monoclinic scandium oxyfluoride was studied in G0W0@r2SCAN, where its calculated difference between the direct and fundamental G0W0 band gaps without excitonic effects equals 0.12 eV. pseudobrookite-type TiSc2O5 was studied in G0W0@r2SCAN, where its calculated difference between the direct and fundamental G0W0 band gaps without excitonic effects equals 0.08 eV. Mg2Ag2TeO6 in C2/m, monoclinic was studied in G0W0@r2SCAN, where its calculated difference between the direct and fundamental G0W0 band gaps without excitonic effects equals 0.20 eV. Within G0W0@r2SCAN, Ba3SiO5 in I4/mcm is found to have a calculated difference between the direct and fundamental G0W0 band gaps without excitonic effects of 0.03 eV. cubic barium zirconate in Pm-3m, cubic was studied in G0W0@r2SCAN, where its calculated difference between the direct and fundamental G0W0 band gaps without excitonic effects equals 0.31 eV. Within G0W0@r2SCAN, BaBS3 in P2_1/c, monoclinic is found to have a calculated difference between the direct and fundamental G0W0 band gaps without excitonic effects of 0.10 eV. Within G0W0@r2SCAN, cesium dithionate (Cs2S2O6) in P6_3mc, hexagonal is found to have a calculated difference between the direct and fundamental G0W0 band gaps without excitonic effects of 0.00 eV. the strontium magnesium arsenide SrMg2As2 in P-3m1, trigonal was studied in G0W0@r2SCAN, where its calculated difference between the direct and fundamental G0W0 band gaps without excitonic effects equals 0.28 eV. Within G0W0@r2SCAN, the sodium thallium sulfide NaTlS3 in Cm, monoclinic is found to have a calculated difference between the direct and fundamental G0W0 band gaps without excitonic effects of 0.20 eV. LaK3Te2O9 in P6_3/mmc, hexagonal was studied in G0W0@r2SCAN, where its calculated difference between the direct and fundamental G0W0 band gaps without excitonic effects equals 0.00 eV. Within G0W0@r2SCAN, the zinc indium tin oxide ZnIn2SnO6 in R3, rhombohedral is found to have a calculated difference between the direct and fundamental G0W0 band gaps without excitonic effects of 0.06 eV. gallium(III) telluride (Ga2Te3) in Cc, monoclinic was studied in G0W0@r2SCAN, where its calculated difference between the direct and fundamental G0W0 band gaps without excitonic effects equals 0.20 eV. Within G0W0@r2SCAN, orthorhombic ZnSnN2 in Pna21 is found to have a calculated difference between the direct and fundamental G0W0 band gaps without excitonic effects of 0.00 eV.